DFT results

Q: What does optB86b-vdW give for Ru₃PtTiSi₅ (P4mm) (remark: doubtful: it includes the strain energy of another functional's geometry)?
A: The formation energy is -0.49 eV/atom.